Simulation summary

Q: What does PBEsol on HSE06 geometries give for a substitutional In impurity adjacent to a C interstitial in Si (charge 0, spin 1/2, about Cs symmetry, nucleus: In with 5 Si at 2.54 to 3.02 Å, part of the defect, 3.92 Å from the atom with the most spin) (remark: sensitive to the k-mesh)?
A: The net spin within the atom's Voronoi cell is 0.007 electrons.